Computed values

When CuFeO3 [R-3, rhombohedral] is calculated with r²SCAN+U, the maximum atomic magnetic moment μ_max is 3.82 Bohr magnetons, the magnetisation μ_0M is 0.72 T and the energetic preference for ferromagnetism over the lowest-lying alternative ordering is -259 meV per magnetic atom.